First-principles data

Li6Cd5 in Ibam (wavelength: 633, thickness: 10) was studied in PBEsol, from the optical spectrum, where its Drude plasma energy ħω_p equals 4.45 eV. Within LDA, monoclinic B3 Bi1 O8 Si1 in P21/c, #14 is found to have a heat of formation of -2.63 eV/atom. monoclinic B1 Li3 N2 in C2/c, #15 was studied in r2SCAN+rVV10, where its ρ_calc equals 1.80 g/cc and its atomisation energy per atom equals 4.42 eV/atom. As measured, B1 Li3 N2 (α, tetragonal, P42212) has a density of 1.75 g/cm³ (experimental density). perovskite-type RbTaO3 was studied in r²SCAN, where its average electron effective mass equals 0.46 m0. Within r²SCAN, VB2PO8 in P-4 is found to have a heat of formation of -2.47 eV/atom. tetragonal Mg1 O2 V1 in P4/mmm, #123 was studied in harmonic phonons (r2SCAN+U, with PBE+U's Born charges), where its softest zone-centre optic mode frequency (r²SCAN+U, negative when imaginary) equals 242 cm^-1, its r2SCAN+U maximum zone-center phonon frequency without the nonanalytic correction equals 510 cm^-1, its minimum phonon frequency over cell-doubling q-points calculated with r2SCAN+U (negative values indicate imaginary modes) equals 161 cm^-1, its r2SCAN+U most negative phonon frequency (0 if no imaginary modes) equals 0 cm^-1, its maximum phonon frequency ω_max calculated with r²SCAN+U equals 678 cm^-1 and its average phonon frequency (r2SCAN+U) equals 364 cm^-1. Within r²SCAN, orthorhombic Na1 Si2 Y1 in Amm2, #38 is found to have a heat of formation of -0.43 eV/atom. Within GGA-PBE, cubic Ga1 Mg3 in Pm-3m, #221 is found to have a ρ_calc of 2.86 g/cc, a formation energy with respect to competing phases of 30 meV atom⁻¹, an atomisation energy per atom of 1.86 eV/atom and a D(E_F) of 0.40 per eV per atom. hexagonal Au1 In1 O2 in P63/mmc, #194 was studied in PBEsol, harmonic, where its phonon ω_max (PBEsol) equals 654 cm^-1, its PBEsol minimum phonon frequency ω_min (negative if imaginary, otherwise set to 0) equals 0 cm^-1 and its lowest Γ-point optical phonon frequency (PBEsol, negative if imaginary) equals 34 cm^-1. Within the Bethe-Salpeter equation (on r2SCAN's bands), cubic Ca3 Cl6 P2 Sr3 in I213, #199 (gap: G0W0) is found to have a BSE binding energy of the lowest singlet exciton of 0.358 eV, an offset of the lowest optically bright exciton above S_1 of 55 meV, an E(first non-dark singlet) − E(S_1) of 55 meV, a total oscillator strength of the first bright excitonic transition of 0.95 per nm³ and a first bright exciton's oscillator strength in its most strongly absorbed polarisation of 1.0 per nm³. Within GW (G0W0@r2SCAN), CsNaAc2O4 in R3m is found to have a calculated E_g of 4.50 eV. tetragonal H1 O3 Pa2 in P-4m2, #115 was studied in r²SCAN, where its maximum atomic magnetic moment μ_max equals 0.86 Bohr magnetons, its saturation magnetization equals 0.43 T, its abs(P(E_F)) equals 65 % and its E(lowest non-FM order) − E(FM) equals 27.6 meV per magnetic atom. Cs2CdTiSe4 in Fddd (gap: HSE06) was studied in the Bethe-Salpeter equation (on r2SCAN's bands), where its BSE binding energy of the lowest singlet exciton equals 1.306 eV, its energy offset ΔE of the lowest optically bright exciton from the lowest singlet state equals 360 meV, its E(first non-dark singlet) − E(S_1) equals 347 meV, its total oscillator strength of the first bright excitonic transition equals 0.44 per nm³, its first bright exciton's oscillator strength in its most strongly absorbed polarisation equals 1.3 per nm³ and its E(S_1) − E(T_1) equals 57.8 meV. Within r²SCAN, PbLa2S4 in Pnma is found to have a high-frequency relative permittivity of 7.20. Within phonons alone in r2SCAN, at 300 K, trigonal Ag2 As2 Na1 Sr1 in P-3m1, #164 is found to have an electron MFP at 300 K from r²SCAN of 11.6 nm. monoclinic Cl4 Cu2 I2 Zn1 in P2, #3 was studied in r2SCAN+rVV10, where its atomic volume equals 31.4 A^3/atom.